Relaxed structures from a DFT study of an ordered monolayer of the phosphonic acid C7H9O3P (R-PO(OH)2 → RPO3H* + ½ H2, R = benzyl) on bare Ag(111)

They can include metastable forms, forms that only their symmetry keeps from distorting, and reference structures, such as a clean host or a free molecule. Many lattices were held, and may come from another functional. Learned potentials proposed many of the starting structures, and made any amorphous part.

A slab (24 Ag, 14 C, 16 H, 6 O and 2 P atoms), relaxed in rev-vdW-DF2 with the first 12 atoms held:
62
Lattice="-8.6477 0 0 0 -4.9927 0 0 0 36" pbc="T T F"
Ag -5.765 -3.328 1
Ag -2.882 -3.328 1
Ag 0 -3.328 1
Ag -7.206 -0.832 1
Ag -4.324 -0.832 1
Ag -1.441 -0.832 1
Ag -7.206 -4.161 3.354
Ag -4.324 -4.161 3.354
Ag -1.441 -4.161 3.354
Ag -5.765 -1.664 3.354
Ag -2.883 -1.664 3.354
Ag 0 -1.664 3.354
Ag -2.883 -4.987 5.727
Ag -7.219 -2.496 5.719
Ag -4.308 -2.5 5.729
Ag -1.441 -2.537 5.724
Ag -8.637 -0.031 5.731
Ag -5.774 -0.02 5.733
Ag -0.02 -3.379 8.045
Ag -5.742 -3.349 7.987
Ag -1.414 -0.865 7.988
Ag -4.344 -0.832 8.054
Ag -2.889 -3.361 8.15
Ag -7.214 -0.863 8.157
O -6.405 -2.414 9.98
O -2.094 -1.836 9.964
O -3.857 -4.971 10.236
O -8.169 -4.278 10.214
P -7.096 -3.412 10.93
P -2.771 -0.843 10.93
H -0.854 -4.683 11.008
H -5.188 -4.573 11.031
O -1.67 -4.904 11.586
O -6.007 -4.346 11.603
H -0.336 -2.6 12.121
H -4.628 -1.715 12.126
H -7.636 -1.443 12.121
H -3.229 -2.809 12.162
C -7.899 -2.5 12.291
C -3.541 -1.761 12.305
H -4.531 -4.586 13.728
C -7.514 -2.916 13.687
C -3.179 -1.293 13.691
H -0.19 -4.636 13.789
H -6.134 -1.277 13.912
H -1.772 -2.9 13.98
C -8.097 -4.025 14.318
C -3.784 -0.174 14.281
C -6.57 -2.158 14.387
C -2.227 -2.012 14.422
C -3.453 -4.799 15.586
C -7.752 -4.344 15.632
C -6.217 -2.482 15.697
C -1.889 -1.64 15.723
H -3.934 -3.928 16.033
H -8.216 -0.214 16.112
H -5.482 -1.864 16.222
C -6.813 -3.576 16.326
H -1.148 -2.229 16.272
C -2.507 -0.535 16.311
H -2.25 -0.236 17.33
H -6.545 -3.836 17.353

A slab (24 Ag, 14 C, 16 H, 6 O and 2 P atoms), relaxed in rev-vdW-DF2 with the first 12 atoms held:
62
Lattice="-1.4413 7.4891 0 -5.7651 0 0 0 0 36" pbc="T T F"
Ag -5.765 1.664 1
Ag -2.882 1.664 1
Ag -4.324 4.161 1
Ag -1.441 4.161 1
Ag -5.765 6.657 1
Ag -2.882 6.657 1
Ag -4.324 0.832 3.354
Ag -1.441 0.832 3.354
Ag -5.765 3.329 3.354
Ag -2.883 3.329 3.354
Ag -4.324 5.825 3.354
Ag -1.441 5.825 3.354
Ag -2.86 0.004 5.726
Ag -4.316 2.508 5.688
Ag -1.41 2.547 5.71
Ag -5.753 5.046 5.694
Ag -2.829 5.048 5.732
Ag -5.758 0.046 5.775
Ag -4.236 4.206 7.909
Ag -2.908 1.722 7.954
Ag -5.74 1.721 8.116
Ag -1.41 4.215 8.098
Ag -5.78 6.727 8.09
Ag -2.883 6.678 8.195
O -1.677 1.244 9.806
O -5.426 4.066 9.8
O -5.806 6.505 10.466
O -3.501 5.511 10.709
P -5.067 5.201 10.788
H -2.952 4.635 10.89
H -4.001 0.426 10.972
P -2.291 1.861 11.098
O -3.81 1.403 11.219
O -2.266 3.369 11.166
H -0.294 1.24 12.218
H -6.406 4.039 12.269
H -1.574 0.02 12.382
H -4.684 3.644 12.443
C -5.405 4.482 12.405
C -1.361 1.102 12.462
H -1.596 6.062 13.412
C -5.366 5.282 13.675
C -1.68 1.643 13.833
H -3.708 0.902 13.879
H -5.47 2.45 14.137
C -6.505 5.987 14.089
H -3.393 4.606 14.252
C -2.939 1.462 14.418
C -0.7 2.327 14.564
C -4.279 5.175 14.553
C -6.579 6.532 15.371
C -3.209 1.962 15.692
H -1.714 7.071 15.679
C -0.97 2.839 15.834
C -4.352 5.718 15.838
H -4.192 1.8 16.135
C -5.507 6.382 16.255
C -2.23 2.659 16.403
H -5.96 3.394 16.368
H -3.507 5.598 16.52
H -5.566 6.795 17.265
H -2.45 3.058 17.397

A slab (24 Ag, 14 C, 16 H, 6 O and 2 P atoms), relaxed in rev-vdW-DF2 with the first 12 atoms held:
62
Lattice="-8.6477 0 0 0 -4.9927 0 0 0 36" pbc="T T F"
Ag -5.765 -3.328 1
Ag -2.882 -3.328 1
Ag 0 -3.328 1
Ag -7.206 -0.832 1
Ag -4.324 -0.832 1
Ag -1.441 -0.832 1
Ag -7.206 -4.161 3.354
Ag -4.324 -4.161 3.354
Ag -1.441 -4.161 3.354
Ag -5.765 -1.664 3.354
Ag -2.883 -1.664 3.354
Ag 0 -1.664 3.354
Ag -7.196 -2.509 5.721
Ag -4.331 -2.515 5.737
Ag -1.445 -2.508 5.708
Ag -5.77 -0.021 5.75
Ag -2.893 -0.017 5.74
Ag 0 -0.012 5.735
Ag -0.016 -3.386 8.035
Ag -2.863 -3.346 8.045
Ag -5.732 -3.363 8.071
Ag -4.322 -0.85 8.079
Ag -7.193 -0.836 8.085
Ag -1.44 -0.845 8.07
O -8.068 -2.081 9.849
O -6.104 -3.69 10.264
O -2.554 -2.996 10.278
O -4.347 -1.091 10.362
H -2.28 -4.66 10.76
P -7.137 -2.76 10.897
O -1.933 -0.607 10.876
P -3.089 -1.727 10.957
H -5.671 -1.22 11.256
H -0.567 -3.502 11.712
O -6.457 -1.618 11.769
H -7.956 -4.752 11.87
C -8.187 -3.691 12.058
H -4.176 -2.988 12.586
C -3.349 -2.26 12.667
H -2.446 -2.858 12.887
H -1.988 -4.933 13.361
H -0.617 -1.585 13.373
C -8.052 -3.36 13.521
C -3.578 -1.329 13.829
H -6.771 -0.046 13.989
C -0.075 -2.25 14.051
C -2.745 -0.234 14.093
C -7.308 -4.172 14.386
H -5.188 -2.547 14.601
C -4.526 -1.699 14.794
C -2.835 -4.534 15.302
C -0.053 -1.977 15.417
H -2.173 -3.685 15.489
C -7.277 -3.895 15.755
H -0.6 -1.116 15.806
C -4.596 -1.028 16.014
C -3.751 -4.941 16.274
C -7.98 -2.809 16.278
H -6.708 -4.546 16.419
H -5.319 -1.362 16.764
H -3.809 -4.408 17.227
H -7.967 -2.609 17.352

A slab (24 Ag, 14 C, 16 H, 6 O and 2 P atoms), relaxed in rev-vdW-DF2 with the first 12 atoms held:
62
Lattice="-1.4413 7.4891 0 -5.7651 0 0 0 0 36" pbc="T T F"
Ag -5.765 1.664 1
Ag -2.882 1.664 1
Ag -4.324 4.161 1
Ag -1.441 4.161 1
Ag -5.765 6.657 1
Ag -2.882 6.657 1
Ag -4.324 0.832 3.354
Ag -1.441 0.832 3.354
Ag -5.765 3.329 3.354
Ag -2.883 3.329 3.354
Ag -4.324 5.825 3.354
Ag -1.441 5.825 3.354
Ag -5.757 0.037 5.732
Ag -2.855 0.024 5.708
Ag -4.304 2.521 5.728
Ag -1.417 2.53 5.713
Ag -5.748 5.017 5.702
Ag -2.848 5.027 5.733
Ag -2.882 1.648 8.036
Ag -4.259 4.142 8.015
Ag -5.784 6.715 8.006
Ag -5.727 1.677 8.086
Ag -1.41 4.206 8.071
Ag -2.854 6.684 8.102
O -1.51 2.491 9.762
O -5.223 5.139 9.782
O -4.024 0.05 10.565
O -3.169 6.455 10.574
P -4.745 6.215 10.791
H -2.623 5.591 10.89
H -3.704 1.445 11.052
P -2.035 2.926 11.163
O -3.536 2.431 11.312
O -2.011 4.419 11.405
H -5.737 2.218 12.106
H -1.242 0.985 12.272
H -5.984 4.989 12.284
C -1.023 2.061 12.399
H -4.249 4.623 12.408
C -4.985 5.444 12.401
H -6.932 7.019 13.442
C -4.941 6.219 13.686
C -1.269 2.542 13.809
H -3.296 1.802 13.92
H -5.046 3.343 14.048
C -6.076 6.921 14.117
H -2.971 5.519 14.243
C -2.505 2.351 14.438
C -6.025 3.212 14.512
C -3.852 6.086 14.559
C -6.145 7.437 15.411
H -5.6 0.485 15.732
C -2.728 2.835 15.727
C -6.249 3.707 15.797
C -3.921 6.602 15.855
H -3.698 2.67 16.2
H -5.455 4.254 16.31
C -5.071 7.262 16.289
C -1.724 3.523 16.409
H -3.075 6.464 16.533
H -3.686 0.164 17.308
H -1.907 3.914 17.413

A slab (28 Ag, 14 C, 16 H, 6 O and 2 P atoms), relaxed in rev-vdW-DF2 with the first 14 atoms held:
66
Lattice="-10.089 -2.4964 0 0 -4.9927 0 0 0 36" pbc="T T F"
Ag -7.206 -5.825 1
Ag -4.324 -5.825 1
Ag -8.648 -3.328 1
Ag -5.765 -3.328 1
Ag -2.882 -3.328 1
Ag 0 -3.328 1
Ag -1.441 -0.832 1
Ag -8.648 -6.657 3.354
Ag -7.206 -4.161 3.354
Ag -4.324 -4.161 3.354
Ag -1.441 -4.161 3.354
Ag -5.765 -1.664 3.354
Ag -2.883 -1.664 3.354
Ag 0 -1.664 3.354
Ag -8.69 -5.002 5.702
Ag -5.785 -5.007 5.711
Ag -2.917 -5.022 5.749
Ag -0.045 -4.996 5.744
Ag -7.232 -2.533 5.691
Ag -1.474 -2.517 5.733
Ag -4.354 -2.512 5.755
Ag -7.282 -5.832 7.944
Ag -4.354 -5.859 8.108
Ag -8.708 -3.362 8.061
Ag -5.796 -3.396 8.08
Ag -2.929 -3.35 8.085
Ag -0.022 -3.358 8.107
Ag -1.478 -0.85 8.085
O -7.063 -2.332 9.817
O -5.294 -5.467 10.168
O -1.662 -1.086 10.427
O -9.903 -5.4 10.466
H -2.018 -4.49 10.639
O -2.3 -3.517 10.552
P -6.346 -6.375 10.812
P -1.175 -2.426 10.982
H -8.367 -5.477 11.133
O -7.446 -5.49 11.548
H -4.72 -2.899 11.574
H -9.32 -3.166 12.02
C -5.571 -2.411 12.089
H -3.872 -5.247 12.265
H -6.287 -3.212 12.341
C -1.279 -2.459 12.785
H -2.357 -2.349 13.003
H -0.997 -3.488 13.079
C -9.589 -3.12 13.081
C -4.235 -5.572 13.245
C -5.124 -1.665 13.322
H -8.176 -6.532 13.485
C -0.502 -1.452 13.6
C -8.931 -7.196 13.91
H -3.136 -4.068 14.332
C -3.827 -4.91 14.403
C -5.583 -2.07 14.583
H -6.261 -2.925 14.656
C -0.821 -1.35 14.963
C -9.257 -7.104 15.263
H -1.61 -1.986 15.375
C -4.297 -5.316 15.654
C -5.175 -1.404 15.741
C -0.162 -0.443 15.79
H -8.745 -6.375 15.897
H -3.978 -4.788 16.557
H -5.545 -1.738 16.714
H -0.433 -0.376 16.847

A slab (28 Ag, 14 C, 16 H, 6 O and 2 P atoms), relaxed in rev-vdW-DF2 with the first 14 atoms held:
66
Lattice="-10.089 -2.4964 0 0 -4.9927 0 0 0 36" pbc="T T F"
Ag -7.206 -5.825 1
Ag -4.324 -5.825 1
Ag -8.648 -3.328 1
Ag -5.765 -3.328 1
Ag -2.882 -3.328 1
Ag 0 -3.328 1
Ag -1.441 -0.832 1
Ag -8.648 -6.657 3.354
Ag -7.206 -4.161 3.354
Ag -4.324 -4.161 3.354
Ag -1.441 -4.161 3.354
Ag -5.765 -1.664 3.354
Ag -2.883 -1.664 3.354
Ag 0 -1.664 3.354
Ag -8.667 -5.006 5.71
Ag -5.798 -5.021 5.75
Ag -2.928 -4.996 5.743
Ag -4.358 -2.517 5.734
Ag -1.485 -2.506 5.7
Ag -0.026 -0.035 5.691
Ag -7.236 -2.511 5.755
Ag -0.076 -3.332 7.943
Ag -7.237 -5.856 8.107
Ag -4.362 -5.841 8.086
Ag -8.678 -3.392 8.078
Ag -2.905 -3.357 8.106
Ag -5.811 -3.347 8.089
Ag -1.503 -0.865 8.06
O -9.938 -7.313 9.815
O -8.155 -5.47 10.172
O -4.54 -6.077 10.426
O -2.689 -2.898 10.467
H -4.893 -4.488 10.642
O -5.175 -3.515 10.557
P -9.219 -6.367 10.812
P -4.051 -2.422 10.983
H -1.151 -2.966 11.126
O -0.227 -2.974 11.536
H -7.615 -2.908 11.587
H -2.122 -0.648 12.012
C -8.46 -2.406 12.096
H -6.746 -5.252 12.267
H -9.187 -3.196 12.351
C -4.152 -2.452 12.787
H -5.23 -2.34 13.007
H -3.871 -3.481 13.082
C -2.38 -0.609 13.076
C -7.11 -5.574 13.248
C -8.006 -6.654 13.328
H -0.971 -4.016 13.475
C -3.372 -1.446 13.601
C -1.717 -4.687 13.904
H -5.999 -4.076 14.333
C -6.696 -4.913 14.405
C -8.466 -7.054 14.59
H -9.149 -2.911 14.665
C -3.677 -1.354 14.968
C -2.029 -4.604 15.26
H -4.458 -1.997 15.385
C -8.052 -6.39 15.747
C -7.167 -5.314 15.658
C -3.013 -5.441 15.793
H -1.513 -3.878 15.893
H -6.843 -4.788 16.559
H -8.423 -6.719 16.721
H -3.274 -5.382 16.853

A slab (28 Ag, 14 C, 16 H, 6 O and 2 P atoms), relaxed in rev-vdW-DF2 with the first 14 atoms held:
66
Lattice="-10.089 -2.4964 0 0 -4.9927 0 0 0 36" pbc="T T F"
Ag -7.206 -5.825 1
Ag -4.324 -5.825 1
Ag -8.648 -3.328 1
Ag -5.765 -3.328 1
Ag -2.882 -3.328 1
Ag 0 -3.328 1
Ag -1.441 -0.832 1
Ag -8.648 -6.657 3.354
Ag -7.206 -4.161 3.354
Ag -4.324 -4.161 3.354
Ag -1.441 -4.161 3.354
Ag -5.765 -1.664 3.354
Ag -2.883 -1.664 3.354
Ag 0 -1.664 3.354
Ag -8.686 -5.009 5.722
Ag -5.794 -5.012 5.696
Ag -2.899 -4.992 5.735
Ag -7.239 -2.507 5.705
Ag -4.328 -2.519 5.708
Ag -1.466 -2.498 5.767
Ag -0.029 -0.008 5.758
Ag -7.231 -5.855 8.037
Ag -4.394 -5.835 7.99
Ag -5.798 -3.354 8.026
Ag -2.94 -3.351 8.133
Ag -8.668 -3.349 8.055
Ag -0.047 -3.339 8.115
Ag -1.462 -0.827 8.1
O -4.457 -1.274 10.153
O -8.223 -3.697 10.341
O -1.954 -0.5 10.278
O -7.599 -6.128 10.468
O -10.067 -5.523 10.48
H -7.891 -2.105 10.553
H -1.635 -3.038 10.712
O -2.636 -2.911 10.666
P -3.087 -1.364 10.823
P -8.697 -5.029 10.932
H -5.101 -4.394 11.289
H -0.232 -0.528 11.943
H -6.444 -2.597 12.322
C -5.028 -4.22 12.365
C -3.329 -1.154 12.606
C -8.495 -5.024 12.725
H -7.407 -4.928 12.881
H -3.805 -2.1 12.912
C -5.805 -3.216 12.956
C -0.018 -0.556 13.017
H -8.765 -6.04 13.062
C -4.16 -5.001 13.14
H -2.334 -1.158 13.075
H -1.341 -3.889 13.412
C -9.22 -3.993 13.552
C -0.653 -4.618 13.851
C -5.75 -2.987 14.331
C -4.101 -4.748 14.523
H -6.36 -2.201 14.784
C -8.976 -3.975 14.937
H -3.428 -5.349 15.143
C -4.888 -3.759 15.115
C -0.408 -4.611 15.222
H -8.278 -4.701 15.363
C -9.606 -3.047 15.764
H -0.9 -3.874 15.863
H -4.827 -3.589 16.194
H -9.397 -3.048 16.837

A slab (28 Ag, 14 C, 16 H, 6 O and 2 P atoms), relaxed in rev-vdW-DF2 with the first 14 atoms held:
66
Lattice="-10.089 -2.4964 0 0 -4.9927 0 0 0 36" pbc="T T F"
Ag -7.206 -5.825 1
Ag -4.324 -5.825 1
Ag -8.648 -3.328 1
Ag -5.765 -3.328 1
Ag -2.882 -3.328 1
Ag 0 -3.328 1
Ag -1.441 -0.832 1
Ag -8.648 -6.657 3.354
Ag -7.206 -4.161 3.354
Ag -4.324 -4.161 3.354
Ag -1.441 -4.161 3.354
Ag -5.765 -1.664 3.354
Ag -2.883 -1.664 3.354
Ag 0 -1.664 3.354
Ag -8.679 -5.02 5.725
Ag -5.811 -5.012 5.728
Ag -2.926 -4.992 5.727
Ag -4.358 -2.516 5.746
Ag -1.481 -2.51 5.699
Ag -0.025 -0.018 5.696
Ag -7.229 -2.524 5.76
Ag -0.042 -3.373 8.009
Ag -1.54 -0.809 7.996
Ag -7.256 -5.861 8.095
Ag -4.368 -5.834 8.077
Ag -8.653 -3.363 8.06
Ag -5.785 -3.349 8.107
Ag -2.941 -3.314 8.127
O -0.039 -0.945 9.827
O -1.47 -3.072 10.005
O -7.336 -5.539 10.419
O -5.519 -3.669 10.418
P -0.641 -2.019 10.764
O -4.912 -6.068 10.948
H -5.226 -2.034 10.866
H -8.714 -5.388 11.118
P -6.067 -4.952 11.055
H -2.602 -0.912 11.508
O -9.595 -5.213 11.61
C -1.643 -1.155 11.998
H -1.116 -5.2 12.2
H -3.228 -3.353 12.381
C -6.34 -4.539 12.803
H -7.132 -3.768 12.783
H -5.417 -4.021 13.11
C -2.704 -3.054 13.296
C -1.846 -1.945 13.26
C -6.683 -5.623 13.794
H -8.787 -5.137 13.857
H -4.653 -1.364 13.976
C -7.995 -5.767 14.266
C -5.681 -1.446 14.34
C -1.16 -1.584 14.426
H -0.484 -0.726 14.397
H -3.542 -4.637 14.504
C -2.88 -3.77 14.481
C -8.295 -6.697 15.262
C -5.979 -2.371 15.342
H -9.322 -6.774 15.628
C -2.209 -3.388 15.646
C -1.345 -2.292 15.615
H -5.182 -2.991 15.758
C -7.289 -2.506 15.806
H -0.808 -1.987 16.517
H -2.356 -3.953 16.57
H -7.522 -3.234 16.587

A slab (16 Ag, 7 C, 8 H, 3 O and 1 P atoms), relaxed in rev-vdW-DF2 with the first 8 atoms held:
35
Lattice="-5.7651 0 0 0 -4.9927 0 0 0 36" pbc="T T F"
Ag -2.882 -3.328 1
Ag 0 -3.328 1
Ag -4.324 -0.832 1
Ag -1.441 -0.832 1
Ag -4.324 -4.161 3.354
Ag -1.441 -4.161 3.354
Ag -2.883 -1.664 3.354
Ag 0 -1.664 3.354
Ag -5.758 -4.974 5.736
Ag -2.883 -4.976 5.732
Ag -4.329 -2.481 5.73
Ag -1.451 -2.482 5.717
Ag -0.033 -3.334 8.049
Ag -2.881 -3.316 8.074
Ag -4.306 -0.803 8.054
Ag -1.434 -0.826 8.064
O -0.182 -2.645 10.211
O -4.024 -0.918 10.407
H -3.79 -4.334 10.619
O -3.497 -3.36 10.554
P -4.629 -2.248 10.867
H -1.457 -1.28 11.745
C -4.813 -2.287 12.671
C -1.138 -0.824 12.688
H -2.879 -4.562 12.824
H -5.229 -3.286 12.901
H -3.798 -2.245 13.101
C -1.941 -4.853 13.301
C -5.687 -1.21 13.273
C -1.555 -4.268 14.509
C -5.302 -0.609 14.481
H -4.35 -0.893 14.941
H -2.186 -3.509 14.981
C -0.346 -4.645 15.099
H -0.026 -4.185 16.037

A slab (16 Ag, 7 C, 8 H, 3 O and 1 P atoms), relaxed in rev-vdW-DF2 with the first 8 atoms held:
35
Lattice="-5.7651 0 0 0 -4.9927 0 0 0 36" pbc="T T F"
Ag -2.882 -3.328 1
Ag 0 -3.328 1
Ag -4.324 -0.832 1
Ag -1.441 -0.832 1
Ag -4.324 -4.161 3.354
Ag -1.441 -4.161 3.354
Ag -2.883 -1.664 3.354
Ag 0 -1.664 3.354
Ag -2.889 -4.982 5.73
Ag -0.012 -4.985 5.731
Ag -4.327 -2.476 5.725
Ag -1.436 -2.488 5.717
Ag -5.753 -3.33 8.043
Ag -1.481 -0.805 8.041
Ag -2.883 -3.314 8.053
Ag -4.329 -0.821 8.074
O -1.64 -1.479 10.199
O -5.496 -3.222 10.395
O -4.95 -0.781 10.546
H -5.241 -4.8 10.611
P -0.326 -1.887 10.856
H -2.913 -2.866 11.726
C -2.595 -3.317 12.672
C -0.51 -1.847 12.659
H -4.329 -4.583 12.806
H -0.92 -0.845 12.89
H -5.26 -1.893 13.088
C -3.398 -4.28 13.287
C -1.386 -2.92 13.264
C -3.016 -4.856 14.5
C -1.004 -3.511 14.478
H -0.057 -3.219 14.941
H -3.645 -0.623 14.974
C -1.813 -4.468 15.095
H -1.495 -4.92 16.038

A slab (16 Ag, 7 C, 8 H, 3 O and 1 P atoms), relaxed in rev-vdW-DF2 with the first 8 atoms held:
35
Lattice="-5.7651 0 0 0 -4.9927 0 0 0 36" pbc="T T F"
Ag -2.882 -3.328 1
Ag 0 -3.328 1
Ag -4.324 -0.832 1
Ag -1.441 -0.832 1
Ag -4.324 -4.161 3.354
Ag -1.441 -4.161 3.354
Ag -2.883 -1.664 3.354
Ag 0 -1.664 3.354
Ag -2.888 -4.972 5.734
Ag -0.008 -4.983 5.726
Ag -4.319 -2.472 5.727
Ag -1.434 -2.487 5.717
Ag -5.735 -3.33 8.033
Ag -1.47 -0.796 8.027
Ag -2.87 -3.308 8.08
Ag -4.327 -0.816 8.082
O -1.732 -1.611 10.146
O -5.525 -3.269 10.378
O -5.093 -0.819 10.625
H -5.387 -4.834 10.657
P -0.428 -1.973 10.854
H -3.076 -0.952 11.933
C -0.693 -2.127 12.643
H -1.249 -3.075 12.759
C -2.665 -0.544 12.858
H -4.321 -4.198 13.15
H -5.463 -2.275 13.095
C -1.429 -1.006 13.336
C -3.364 -4.545 13.548
C -0.916 -0.454 14.518
C -2.85 -4.004 14.73
H -5.717 -0.803 14.901
C -1.621 -4.459 15.212
H -3.395 -3.22 15.262
H -1.203 -4.038 16.13
